Compound	Symmetry	System	Method	Remark	Result
product complex of the gas-phase protolysis MgCp2 + HI → MgCpI + CpH	-	2S+1 = 1	PBE0-D3(BJ)//ωB97X-D3(BJ)	not checked against measurements	H(298 K) − ΣH(free reactants, 298 K) -86.6 kJ mol⁻¹
a-In-Zn-O (cation ratio In:Zn = 1:1)	-	O atom (bonded to 4 Zn; 3.60 Å from the defect) at interstitial H (charge -1; as a hydroxyl; nearest metals Zn at 2.5 Å, Zn at 2.5 Å, In at 2.6 Å, In at 2.9 Å and In at 3.1 Å)	r2SCAN	such values missed their lab check; a learned potential made the glass; it may ionize in a larger cell; metals trap two of the electrons, and in HSE06 such forms are almost never as stable as charge +1; includes a lasting rearrangement of the glass; the sign means little, as η is near 1	oxygen-17 quadrupolar coupling C_Q 1.81 MHz; quadrupolar asymmetry 0.90
Cu grown on Cu(111) by thermal [Cu(Me-amd)]2/SiH(CH<sub>3</sub>)<sub>3</sub> ALD	-	doses: 10 Pa for 2 s then 100 Pa for 10 s, with 5 s purges, Me-amd: N,N'-dimethylacetamidinate	a mean-field microkinetic model on rev-vdW-DF2 (worse than guessing on published processes)	this model missed its lab check; the precursor already loosens a ligand as it lands; the model has no sink for the precursor's carbon, so any that stays limits growth; unlimited, CVD-like growth from an endless supply of gas, with solid C favoured	net growth per cycle (GPC) of Cu at 300 °C 24000 atoms/nm²
Mo(NH<sub>2</sub>)Cl<sub>4</sub> + NH<sub>3</sub> → Mo(NH<sub>2</sub>)<sub>2</sub>Cl<sub>3</sub> + HCl TS (protolysis, gas phase)	-	reaction path with spin multiplicity 2	ωB97X-D3(BJ)	-	absolute value of the imaginary frequency 187 cm-1; net charge of the first reactant fragment from Hirshfeld population analysis -0.01 e; net spin population on the first reactant fragment 0.99
rutile titanium dioxide	P4<sub>2</sub>/mnm	Mo<sub>Ti</sub> defect, charge state +2	r2SCAN	-	mean QTAIM charge q(O) of 3 atoms 3.6 Å from the centre of the defect -1.16 e; Bader charge of one Ti atom 3.6 Å from the defect center 2.33 e; mean QTAIM charge q(O) of 2 atoms 4.6 Å from the centre of the defect -1.14 e
clean Ge(100)-p(2×2) buckled-dimer surface after addition of 18.8 O atoms per nm²	-	recoil ejection of GeO from the surface, kick along the outward normal to the group GeO as a whole with ligands that it shared with its neighbours, which has 3 Ge-O and 1 O-Ge bonds to the surface and whose Ge lies 1.11 Å below the highest atom, 1.28 nm² cell at 0 K, one trajectory after a recoil of 18.21 eV, the departing fragment being the kicked atoms with any ligands that hung on them, less any that have broken away	r2SCAN molecular dynamics	-	drag-back force on the escaping fragment at 100.11 fs 1.10 eV/Å; drag-back force on the escaping fragment at 134.23 fs 1.22 eV/Å; drag-back force on the escaping fragment at 181.9 fs 0.67 eV/Å
β-Si<sub>3</sub>N<sub>4</sub>(0001) functionalized with OH at 6.0/nm² and NH at 6.0/nm²	-	band of the Si-O stretch of O bonded to Hf and Si (mixed with the Hf-O stretch of O bonded to Hf and Si; one mode per cell) at the reacting site after the step O-H* + HfCl4 → O-HfCl3* + HCl, simulation cell of 1.5 nm²	HSE06-D3(BJ)	not checked against measurements; the product may have lower forms	integrated IR absorption intensity per cell, polarised along the surface normal 360 km/mol
gaseous MnCp(CO)(CNMe)	-	name: carbonyl(cyclopentadienyl)(methyl isocyanide)manganese	binary-encounter-Bethe (BEB) theory on G0W0 levels//ωB97X-D3(BJ)	not checked against measurements; a ground state's spin is unsure	total electron-impact ionization cross section at 8 eV 0.494 Å²; total electron-impact ionization cross section at 10 eV 1.55 Å²; total electron-impact ionization cross section at 12 eV 2.73 Å²; total electron-impact ionization cross section at 15 eV 5.35 Å²; total electron-impact ionization cross section at 20 eV 10.7 Å²; total electron-impact ionization cross section at 30 eV 18.8 Å²
Ta(CH<sub>3</sub>)Cl<sub>4</sub> + HCl → TaCl<sub>5</sub> + CH<sub>4</sub> TS (protolysis, gas phase)	-	singlet reaction channel	ωB97X-D3(BJ)	-	breaking Ta–C bond length 2.27 Å; Mayer bond order of the breaking Ta–C bond 0.84; breaking H–Cl bond length 1.41 Å; Mayer bond order of the breaking H–Cl bond 0.68; forming Ta–Cl bond length 2.71 Å; Mayer bond order of the forming Ta-Cl bond 0.45
F⁻ attack on B(OH)<sub>2</sub>–OSi(OH)<sub>3</sub> with B–O bond rupture in water (molecular model of borosilicate glass)	-	1 M etchant, 4 more waters treated explicitly, associative channel	r2SCAN-D4/SMD//B3LYP-D4	this method missed its lab check; the change with temperature is unreliable	log10(k<sub>Eyring</sub>/s⁻¹) per bond at 80 °C with 1 mol/L etchant 4.2
F-terminated Si(100)-(2×1) (one F per dimer atom)	-	C atom (bonded to H and 2 C; one of 3 alike) of intact adsorbed pyridine, 0.85 nm⁻² coverage	HSE06 ΔSCF on r2SCAN+rVV10 geometries	not checked against measurements; at best metastable, as a reacted form is lower; less sure, as electrons probably drifted into a level that the hole pulls down	core-level C 1s binding-energy shift relative to C bonded to H and 2 C in gaseous pyridine, a mean over 3 such atoms 0.99 eV
baddeleyite-type hafnium oxide	-	C<sub>i</sub> defect, uncharged defects, concentration 1×10^20 cm^-3	r2SCAN + T-matrix and Boltzmann transport	this method missed its lab check; the host's anharmonic force constants fit less well than usual; its structure depends on the supercell's size	mean defect-induced phonon scattering rate at 1.5 THz 2.3 ns⁻¹; mean defect-induced phonon scattering rate at 2 THz 6.6 ns⁻¹; mean defect-induced phonon scattering rate at 3 THz 41 ns⁻¹; mean defect-induced phonon scattering rate at 4 THz 65 ns⁻¹; mean defect-induced phonon scattering rate at 6 THz 97 ns⁻¹; mean defect-induced phonon scattering rate at 8 THz 110 ns⁻¹
the aqueous conversion of [MoO(C3H2O4)(OH)(H2O)2] (distorted octahedral, doublet, ligand bound by 2 carboxyl O) to [MoO(C3H2O4)(OH)(H2O)] (trigonal bipyramidal, doublet, ligand bound by 2 carboxyl O)	-	balanced by liquid water; ligand, in any protonation state: malonate	PBE0-D3(BJ)/SMD//B3LYP-D4 with no outer waters	not checked against measurements	standard Gibbs energy change at 25 °C 1.0 kJ mol⁻¹
wurtzite gallium nitride	P6<sub>3</sub>mc	Mg<sub>Ga</sub>-P<sub>N</sub> associate, charge 0, spin 1/2, about C3v symmetry, nucleus: Ga with 4 N at 1.93 to 1.98 Å, 4.92 Å from the atom with the most spin, mean of 3 alike	DD-PBE0 on HSE06 geometries	rough, as it's sensitive to the k-mesh; the isotropic part lacks core polarization	gallium-69 contact hyperfine constant -5.87 MHz; Ga-69 dipolar hyperfine constant A<sub>dip</sub> (A∥ = A<sub>iso</sub> + 2A_dip) 2.89 MHz
Nb<sub>3</sub>Al (triniobium aluminide)	Pm-3n	freestanding [111]-oriented nanowire, 0.45 nm in diameter,, 8 atoms per unit cell, composition Al<sub>2</sub>Nb<sub>6</sub>	RPBE on rescaled r2SCAN geometries	partly reconstructed from the ideal cut; functionals differ widely on its moments	largest local magnetic moment on any atom 0.91 μ_B; lowest signed atom-resolved magnetic moment (positive along the largest moment) -0.32 μ_B; signed sum of atomic magnetic moments in the 8-atom cell 0.78 μ_B
zinc-blende ZnSe	F-43m	In on Zn's site next to interstitial H, charge 0, C3v symmetry, local vibrational mode: the highest of 2, mainly a stretch of In-H	RPBE at r2SCAN's lattice	-	ω<sub>harm</sub> (64-site cell, 1 k-point) 1466 cm-1
Si-C bond of SiF<sub>3</sub>-CH<sub>2</sub>NH<sub>2</sub> cleaved by water in aqueous solution (a cluster model of an as-made or plasma-treated low-k film)	-	in neat water with 3 additional explicit waters, associative route	B3LYP-D4/C-PCM	this method missed its lab check	free-energy increase ΔG at 25 °C between the two states identified by ωB97M-V as setting the barrier 151.1 kJ mol⁻¹
freestanding (111)-oriented Hf<sub>0.5</sub>Zr<sub>0.5</sub>O<sub>2</sub> thin film 6 cation layers thick, cut from the ferroelectric orthorhombic Pca2_1 phase	-	polar axis c, Hf and Zr in alternate planes, 1×2 cell, with 2 × (OH⁻ added on the positive face and H⁺ added on the negative face), doped with 1 Si for Hf per 91 Å² cell, dopants in the middle layers	PBEsol on r2SCAN+rVV10 geometries	not checked against measurements	energy of solution of silicon from α-cristobalite, releasing monoclinic HfO<sub>2</sub> 2.021 eV per Si
4H-silicon carbide	-	N<sub>C</sub>-N<sub>i</sub> associate, quasi-cubic (k) C site, total magnetic moment 1 μB for q = +1 and 0 μB for q = 0, metastable configuration for q = 0	HSE06	it has rearranged away from the named sites	ΔQ (+1/0) 2.44 amu^½ Å; largest atomic displacement between the +1 and 0 charge states 0.34 Å
adsorbed BCl<sub>3</sub> on amorphous Ta<sub>2</sub>O<sub>5</sub> at an OH coverage of 4.7 groups per nm²	-	intact molecule, surface coverage 0.79 nm^-2	r2SCAN+rVV10	one small patch, and a learned potential made the glass; the surface is metastable, as it has a lower form	net Bader charge of the adsorbate -0.01 e; vacuum energy level shift on adsorption 1.42 eV
(CH3)2NNH2* → CH3N(CH2)NH2* + H* on acac-precovered Ru(0001) (2.5 acac/nm²)	-	1.59 nm² cell, acac: acetylacetonate	optB88-vdW//rev-vdW-DF2	the same calculation in rev-vdW-DF2 missed its lab check on clean surfaces' barriers	activation energy from the adsorbed reactant 0.56 eV
the reaction SiCl4* → SiCl3* + Cl* on Si-terminated Mo3Si(110) precovered with 8.9 C per nm²	-	1.35 nm² cell	optB88-vdW//rev-vdW-DF2	the same calculation in rev-vdW-DF2 missed its lab check on clean surfaces' barriers; the surface itself rearranges; an adsorbed state may be short-lived; may include a further rebuilding of the surface; a lower path may have been missed	reverse activation energy relative to the separately adsorbed products 1.76 eV
hydroxylated α-Al<sub>2</sub>O<sub>3</sub>(0001) with a bridging OH density of 15.3 nm⁻²	-	band of the symmetric C-H stretch of CH3 bonded to O (2 modes per cell) at the reacting site after the step O-H* + SiPh(OMe)3 → O-SiPh(OMe)2* + MeOH, simulation cell of 1.4 nm²	rev-vdW-DF2	such values missed their lab check in r2SCAN+rVV10; the product may have lower forms	intensity-weighted ⟨ν̃_harm⟩ 2914 cm-1
the gas-phase dissociative electron attachment e⁻ + MnMe(CO)3 → MnMe(CO)2⁻ + CO	-	-	CCSD(T)//ωB97X-D3(BJ)	not checked against measurements; some of this molecule's thresholds have a large triples correction; a ground state's spin is unsure	minimum energy thermochemically required for the reaction at 0 K -0.09 eV